In3AlGaN2As3 in Cm, No. 8 by DFT-PBE -> Al–neighbour distance averaged over the 2 closest atoms 1.907 Å, Ga–neighbour distance averaged over the 2 closest atoms 2.199 Å